DFT results

| crystal | symmetry | theory | reflectance at 450 nm [%] | reflectance at 550 nm [%] | reflectance at 633 nm [%] | reflectance at 650 nm [%] |
|---|---|---|---|---|---|---|
| tetragonal IrRh3La2Ge4 | P-4m2 | r²SCAN | 44 | 44 | 49 | 51 |